Computed values

Calculations on V_O near the a-HfO2/a-InGa3Zn2O8 interface (2.5 Å into the amorphous InGa3Zn2O8 from interface 1, total charge 0, reaction: the O vacancy + H2 → 2 H on its cations) with DFT-HSE06 (remark: one path at one site in one model; not checked against measurements) yield an E_a,fwd of 1.41 eV, an E_TS − E_FS of 1.40 eV and an E_FS − E_IS of 0.01 eV.